Simulation summary

PET-MAD-S 1.6 (machine-learned potential) run on Ti3InB in Pm-3m finished: Hill shear modulus = 97.71 GPa, aggregate Young's modulus Y (VRH) = 237.8 GPa, elastic modulus C11 = 308.0 GPa, elastic modulus C12 = 56.03 GPa, elastic modulus C44 = 82.37 GPa, Poisson's ratio (Hill) = 0.217
DFT-HSE06 run on MgBeGe2P4 in I-4 finished: lowest optical phonon frequency at Γ (imaginary shown as negative) = 125.0 1/cm
r2SCAN+D3(BJ) run on Sc2ZnAl in P4/mmm, +3% (110) biaxial strain, out-of-plane dimension fixed finished: calculated Eg = 0.00 eV
PBEsol+DMFT run on CsTiO6Br in P312, in the CsTiO6I lattice finished: highest long-lived on-site d-electron moment in the paramagnetic (PM) phase = 0.000 Bohr magnetons, largest unscreened (instantaneous) d-shell local moment = 1.141 Bohr magnetons
PET-OMAD-S (machine-learned potential) run on LiTiPdGa in F-43m finished: B0 = 120 GPa
PET-OMat-S (machine-learned potential) run on Ti4WCo3 in P4/mmm finished: elastic modulus C44 = 59.56 GPa, Poisson's ratio (Hill) = 0.346, speed of sound (longitudinal, polycrystalline) = 5.370 km s⁻¹, transverse wave speed cT in a polycrystalline solid = 2.605 km s⁻¹, θD from the mean sound velocity = 362.1 K
DFT (LDA) run on SrAuCuGe2 in I-4m2, biaxially strained by +2.25% in the (001) plane finished: density of states N(E) averaged over approximately EF ± 0.2 eV = 0.313 states/eV per atom, energy relative to the unstrained structure = 7.119 meV atom⁻¹, average in-plane normal stress (+ tensile, − compressive) = 2.775 GPa
DFT-r2SCAN run on LuAg2Al in Fm-3m finished: EPC constant λ = 0.453, electron MFP at 300 K = 7.754 nm
DFT-r2SCAN run on ordered Ta1.5Nb0.5Cr in P4/mmm finished: density of states N(E) averaged over approximately EF ± 0.2 eV = 1.055 states/eV per atom
MACE-MPA-0 (machine-learned potential) run on BaCuSn3 in I4mm, biaxially strained by -1% in the (100) plane finished: lowest optical phonon frequency at Γ (imaginary shown as negative) = 58.11 1/cm
DFT-PBEsol run on RbBeCl3 in Cmc21, +2.4% uniaxial strain parallel to [001] finished: volume per atom = 27.2 Å³ per atom
HISS+SOC run on TiIr7 in Fm-3m, biaxially strained by -2% in the (001) plane finished: calculated Eg = 0.00 eV
DFT-r2SCAN run on Zn3S2Te in I-4m2, -1% uniaxial strain parallel to [001] finished: energy relative to the unstrained structure = 0.352 meV atom⁻¹, applied uniaxial stress (σ > 0 for tension) = -0.415 GPa
SevenNet-l3i5 (machine-learned potential) run on Nb3VC2Si2 in Pm (remark: without LO-TO splitting) finished: highest-frequency Γ mode without LO–TO splitting = 601 1/cm
DFT (LDA) run on MgGeSe3 in R-3 finished: density of states N(E) averaged over approximately EF ± 0.4 eV = 0.246 states/eV per atom
PET-OMAD-S (machine-learned potential) run on TaW2B6 in R-3m finished: E_form = -0.33 eV per atom